Simulation summary

Task: estimate the r2SCAN result for molybdenum on the copper sublattice at the γus configuration for (110) slip by 1/2[1-10] in cubic copper (Cu) (Fm-3m) (remark: not checked against measurements).
Answer: ΔE_seg (site adjacent to the fault plane, nearest position, negative = segregation favored) 0.096 eV and segregation energy at the lowest-energy site near the fault (negative = bound) -0.056 eV

Task: estimate the DD-PBE0 on HSE06 geometries result for a Hf-on-Si substitution (Hf_Si) in β-silicon nitride (charge -1, spin 1/2, about Cs symmetry, nucleus: Si with 4 N at 1.67 to 1.74 Å, 3.24 Å from the atom with the most spin) (remark: the isotropic part lacks core polarization).
Answer: isotropic hyperfine constant a(²⁹Si) -13.7 MHz and ²⁹Si anisotropic hyperfine parameter b (with A∥ = a + 2b) -1.02 MHz

Q: What does r2SCAN give for hcp-Zr symmetric tilt GB, GB plane (10-13), tilt axis [1-210] (remark: r2SCAN puts another bulk phase lower)?
A: The r_void,max (void center to nearest nucleus) is 2.25 Å.

Q: What does transition-state theory on optB88-vdW//r²SCAN+rVV10 give for the reaction O-[C3H9Si]* + Ru(EtCp)2 → O-Ru(EtCp)* + [C3H9Si]EtCp (Ru(EtCp)2 = bis(ethylcyclopentadienyl)ruthenium) at a full inhibitor layer of (dimethylamino)trimethylsilane (bound by SiMe3(NMe2) + H* → SiC3H9* + C2H7N; 3.0 per nm²), less one molecule per cell, on hydroxylated monoclinic ZrO2(-111), with 4.5 bridging OH per nm² (1.33 nm² cell, gas at 10 Pa) (remark: not checked against measurements; from a constrained structure, not a true saddle; with estimated vibrations)?
A: The log10 of the rate constant from the adsorbed state in s⁻¹ at 250 °C is -34.9.

Task: estimate the r2SCAN result for an In atom (bonded to 5 O; 3.65 Å from the defect) at interstitial H (charge -1; as H on metal; nearest metals Zn at 1.6 Å, In at 2.3 Å, In at 2.6 Å, Ga at 3.4 Å and In at 3.6 Å) in amorphous In-Ga-Zn oxide (In:Ga:Zn = 2:2:1) (remark: such values missed their lab check, which had only other elements; a learned potential made the glass; usually not the lowest form at this charge).
Answer: ¹¹⁵In quadrupolar coupling constant C_Q -157 MHz and η (EFG) 0.79

Task: estimate the r²SCAN+rVV10 result for a shorted capacitor of polar (Pca21) Hf0.5Zr0.5O2 (001) between Re(0001) electrodes (8 cation planes thick, ordered alloy, hcp Re strained to fit the film, abrupt single-domain model, polarization counted from cubic fluorite) (remark: not checked against measurements; the electrode is strained by up to 5.5%).
Answer: polarisation perpendicular to the film for its central atomic structure at E = 0, relative to Fm-3m fluorite 61.5 μC/cm², electric displacement field (D) at the film midplane 63.1 μC/cm² and out-of-plane strain at the film centre with respect to bulk constrained to the same in-plane lattice -0.4 %

Q: What does RPBE//rev-vdW-DF2 give for the reaction cyclo[C(O)CCHCHCHCCH2CH2]* → CCHCHCHCCH2CH2CO* on Rh(211)?
A: The energy barrier for the surface reaction from the adsorbed initial state is 1.12 eV.

Task: estimate the CCSD(T)//ωB97X-D3(BJ) result for the gas-phase bond fission of CoCl2(NH3) yielding CoCl(NH3) + Cl (remark: not checked against measurements).
Answer: 0 K bond dissociation energy 3.66 eV